Calculated properties

Ru3Co2Ni2 (space group Cm), (010) surface, 6.4 Å film by HISS → calculated electronic band gap 0.0 eV
Au2Cu (space group I4/mmm), (001) surface, 17.2 Å film by HSEsol+SOC → calculated electronic band gap 0.0 eV
monoclinic Fe₄ZnGa (space group C2/m, No. 12) by PBEsol+DMFT → calculated electronic band gap 0.0 eV
tetragonal YNi₄Sb₂ (space group P4₂/mnm, No. 136), (1 0 0)-oriented surface, film 3.7 angstroms in thickness by HSE06 → calculated electronic band gap 0.0 eV